| crystal | space group | case | theory | remark | result |
|---|---|---|---|---|---|
| NiAs-type nickel sulphide | - | (10$\bar{1}$0) slab, 12.0 Å film | DFT-LDA | - | E$_{surf}$ 0.9 J/m2 |
| Bi$_2$Sb$_2$Se$_3$Te$_3$ | Cm | (010) slab, 6.3 Å film | PBE+D3 | doubtful: it includes the strain energy of another functional's geometry | E$_{surf}$ 0.4 J/m2 |
| AlBP$_2$ | P3m1 | (11$\bar{2}$0) slab, 10.5 Å film | HSE06@PBE | - | calculated band gap 1.4 eV |
| InAlSb$_2$ | P$\bar{4}$m2 | substitutional S impurity at the Sb site (S$_{Sb}$), 1 in 16 | PET-MAD-S 1.6 (machine-learned potential) | - | substitutional energy -0.6 eV |
| IrCu | P$\bar{6}$m2 | neutral H interstitial (H$_{i}$), 36-atom cell | GGA-PBEsol | - | max. displacement of host atoms 0.062 Å |
| Ga$_4$AlP$_5$ | Imm2 | (100) slab, 5.8 Å film | revPBE | doubtful: it includes the strain energy of another functional's geometry | E$_{surf}$ 0.7 J/m2 |
| LiCaGaAs2 | P3m1 | (11-20) surface, 6.2 Å film | GGA-PBEsol | - | E$_{vac}$ − E$_{VBM}$ 4.4 eV |
| B1 indium mononitride | - | neutral vacancy on the N sublattice (V$_{N}$), 32-atom cell, N-rich | MACE-MPA-0 (machine-learned potential) | - | defect formation enthalpy ΔH$_f$ 0.9 eV |